First-principles data

| Compound | Space group | Case | Theory | Remark | Largest on-site spin moment [Bohr magnetons] |
|---|---|---|---|---|---|
| ClFeO3Sr2 (1 0 0) | P4/nmm, No. 129 | 7.7-Å-thick slab | GGA-PBEsol | not the ground state; doubtful: differences from other cells or methods may come from unequal k-meshes, smearings or other settings | 3.310 |